When CrB-type NbB (space group Cmcm) is calculated with PBEsol, the smallest principal value of the phonon-limited resistivity tensor at room temperature is 7.70 micro-ohm cm, the ρ$_{max}$/ρ$_{min}$ over crystal directions is 1.51, the ρ$_{ph}$(77 K) from Ziman's resistivity formula is 0.56 micro-ohm cm, the phonon-limited (1/ρ)(dρ/dT) at room temperature is 0.458 % per K, the τ$_{Drude}$(300 K) is 23.1 fs and the Drude plasma frequency ω$_p$ from PBEsol is 4.89 eV.
When a (01-1) slab of Ag$_3$Mo$_3$O$_{13}$As (space group P-1, No. 2) is calculated with r²SCAN, the ionization potential is 6.5 eV.
When InBiSe$_3$ (space group P2$_1$/m, No. 11) is calculated with r²SCAN+rVV10, the κ$_{lat}$ along the a axis at room temperature from the phonon Boltzmann equation in r2SCAN is 0.87 W/(m·K), the BTE-calculated b-direction phonon thermal conductivity κ$_{ph}$ at room temperature in r2SCAN is 1.40 W/(m·K), the c-axis lattice thermal conductivity at room temperature from the Boltzmann transport equation with r2SCAN is 0.94 W/(m·K), the phonon mean-free-path at a normalised accumulated thermal conductivity of 0.5 at room temperature (Peierls–Boltzmann equation, r²SCAN) is 18.3 nm, the direction-averaged phonon thermal conductivity of the isotopically pure crystal at room temperature from the Boltzmann transport equation with r2SCAN is 1.07 W/(m·K) and the 4ph scattering rate Γ$_{4ph}$ normalised by the total rate for heat-carrying modes at room temperature (BTE with r2SCAN force constants) is 8.0 %.
When Pt$_3$Si$_2$ (space group Cmcm, No. 63) is calculated with r²SCAN, the width of the energy window where the principal components of Re ε differ in sign is 0.00 eV, the chroma C* is 4, the perceptual lightness L* is 76, the color coordinate a* is 3, the b* color value (+ yellow, − blue) is 3 and the minimum plasma energy over polarizations is 4.31 eV.
When Pb$_3$GeO$_5$ (space group P2$_1$, No. 4) is calculated with r²SCAN, the κ$_{lat}$ along the a axis at room temperature from the phonon Boltzmann equation in r2SCAN is 0.85 W/(m·K), the BTE-calculated b-direction phonon thermal conductivity κ$_{ph}$ at room temperature in r2SCAN is 0.78 W/(m·K), the c-axis lattice thermal conductivity at room temperature from the Boltzmann transport equation with r2SCAN is 0.99 W/(m·K), the phonon mean-free-path at a normalised accumulated thermal conductivity of 0.5 at room temperature (Peierls–Boltzmann equation, r²SCAN) is 10.4 nm, the direction-averaged phonon thermal conductivity of the isotopically pure crystal at room temperature from the Boltzmann transport equation with r2SCAN is 0.88 W/(m·K) and the 4ph scattering rate Γ$_{4ph}$ normalised by the total rate for heat-carrying modes at room temperature (BTE with r2SCAN force constants) is 19.7 %.
When ordered In$_{0.5}$Ga$_{0.5}$As$_{0.5}$P$_{0.5}$ (space group R3m, No. 160) (carriers: holes, per-atom: 0.05) is calculated with r²SCAN, the r2SCAN superconducting transition temperature at a doping of 0.05 holes per atom is 0.0 K, the superconducting critical temperature T$_c$ at a hole doping of 0.05 per atom (anisotropic theory, r2SCAN) is 0.0 K, the λ (r2SCAN, 0.05 holes/atom) is 0.208 and the logarithmic average phonon frequency ω$_{log}$ at 0.05 holes per atom in r2SCAN is 16.7 meV.
We ran r²SCANh on CaLa2SnO6 (space group R-3) and found that its net magnetic moment μ is 0.0 μB/atom.
When Zr$_4$InSe$_8$ (space group R-3m, No. 166) is calculated with G0W0 from r²SCAN, the Fermi-level band narrowing in r2SCAN-based single-shot GW is -7 %, the G0W0 occupied bandwidth (r2SCAN starting point) is 7.19 eV and the G0W0 quasiparticle weight at the Fermi level (r2SCAN starting point) is 0.648.
When shandite-type Sn$_2$Rh$_3$S$_2$ is calculated with LDA, the formation energy per atom is -0.6 eV/atom.
We ran r²SCAN on Pd$_2$Mg$_5$ (space group P6$_3$/mmc, No. 194) and found that its minimum plasma energy over polarizations is 4.40 eV and its ω$_p$,mid/ω$_p$,max (principal values) is 0.74.
We ran r²SCAN on Cu$_4$BaAs$_3$ (space group P4/mmm, No. 123) and found that its V/N is 19 Å3/atom.
When LaMnSbO6 (space group Pna21) is calculated with r²SCAN, the shear modulus is 93 GPa and the modulus of elasticity in tension is 236 GPa.